crystal	space group	theory	result
RbCaPO4	P21/m	r2SCAN shifted to the HSE06 gap	real part of the refractive index for E ∥ b at 589 nm 1.59; n(589 nm) at 28° from c 1.59; 589 nm refractive index along an indicatrix axis inclined at 11° to a 1.61
TlFeF₄ (thallium iron fluoride)	C2/c, No. 15	r2SCAN+U shifted to the HSE06 gap	n(589 nm) at 37° from c 1.80; real part of the refractive index for E ∥ b at 589 nm 1.82; 589 nm refractive index along an indicatrix axis inclined at 17° to a 1.83
LiWSb₂O₈	Cmmm, No. 65	r2SCAN+U shifted to the HSE06 gap	refractive index at 589 nm for light polarized along a 2.33; real part of the refractive index for E ∥ b at 589 nm 2.21; refractive index along the c axis at 589 nm 2.27
KRe₂O₄F₇	P2/c, No. 13	r2SCAN+rVV10 shifted to the HSE06 gap	real part of the refractive index for E ∥ b at 589 nm 1.79; n(589 nm) at 4° from c 1.82; principal refractive index at 589 nm (axis close to the bc-plane normal) 1.90